Computed values

ScAuTe2 in I-42d
functional: PBEsol
energy of formation: -0.54 eV per atom

NiPt3S8 in R-3m
functional: OFR2
remark: doubtful: it includes the strain energy of another functional's geometry
energy of formation: -0.44 eV per atom

Pd4Os3 in C2/m
functional: PET-OMat-S (machine-learned potential)
energy of formation: 0.18 eV per atom

Pd2Ni2Fe7Mn3 in P4mm
functional: PBEsol
remark: doubtful
energy of formation: 0.03 eV per atom

Ba2PVN4 in P4mm
functional: r2SCAN
remark: doubtful: it includes the strain energy of another functional's geometry
energy of formation: -0.83 eV per atom

In7N2P2Sb3 in R3m
functional: vdW-DF2
remark: doubtful: it includes the strain energy of another functional's geometry
energy of formation: 0.21 eV per atom

InNiLi2 in F-43m
functional: WC
energy of formation: -0.21 eV per atom

SiGeS4 in C2
functional: PBEsol+D3
remark: doubtful: it includes the strain energy of another functional's geometry
energy of formation: -0.59 eV per atom

MoV3Nb2 in R-3m
functional: SevenNet-0 (machine-learned potential)
energy of formation: -0.09 eV per atom

Ga3Au4La in P4/mmm
functional: r2SCAN
energy of formation: -0.51 eV per atom

ZrGeSi2O8 in Pm
functional: PBEsol
energy of formation: -2.61 eV per atom

Ni3Co7Fe2 in Cm
functional: HSE06
remark: doubtful: it includes the strain energy of another functional's geometry
energy of formation: -0.04 eV per atom

Y3PdCd2 in P-3m1
functional: TM
remark: doubtful: it includes the strain energy of another functional's geometry
energy of formation: -0.46 eV per atom

VCu3 in P63/mmc
functional: OFR2
remark: not the ground state
energy of formation: 0.19 eV per atom

CsBH2F2 in P1
functional: r2SCAN
energy of formation: -1.80 eV per atom

Ga3NiPdPtZr3 in P-62m
functional: MACE-MPA-0 (machine-learned potential)
energy of formation: -0.80 eV per atom

ZrSi5Ge6 in C222
functional: PBEsol
energy of formation: 0.18 eV per atom

CaBaAsH in P6_3mc
functional: HSE06
energy of formation: -1.03 eV per atom

Ni2PdGe4 in R-3m
functional: r2SCAN
energy of formation: -0.24 eV per atom

NbNa2CsSe4 in I-42m
functional: PBEsol
energy of formation: -0.98 eV per atom

Sb2S2Se in R-3m
functional: r²SCAN+D3(BJ)
energy of formation: -0.27 eV per atom

cobalt distannide in I4/mcm
functional: BEEF-vdW
remark: doubtful: it includes the strain energy of another functional's geometry
energy of formation: 0.00 eV per atom

Pd3Sb2 in Ibam
functional: HSE06
energy of formation: -0.59 eV per atom

Al6Co5Pt in Cmmm
functional: HSE06
remark: doubtful
energy of formation: -0.65 eV per atom

CuFeTi3 in Fmmm
functional: PET-OMat-S (machine-learned potential)
energy of formation: -0.10 eV per atom

Ge4SSe2Te in I-4m2
functional: TPSS
remark: doubtful: it includes the strain energy of another functional's geometry
energy of formation: -0.17 eV per atom

PdPt2Ta in Pmmn
functional: r²SCAN+rVV10
remark: doubtful: it includes the strain energy of another functional's geometry
energy of formation: -0.73 eV per atom

C3H9Br2ITe in C2/c
functional: PBEsol
energy of formation: -0.22 eV per atom

SnGa2CdAs4 in I-42m
functional: PBEsol+SOC
remark: doubtful: it includes the strain energy of another functional's geometry
energy of formation: -0.18 eV per atom

Mg5Sr in P6/mmm
functional: r2SCAN
energy of formation: -0.05 eV per atom

Sr2GeS3 in C2/c
functional: r2SCAN
energy of formation: -1.66 eV per atom

MoHf4N4 in I4/m
functional: HSE06
energy of formation: -1.48 eV per atom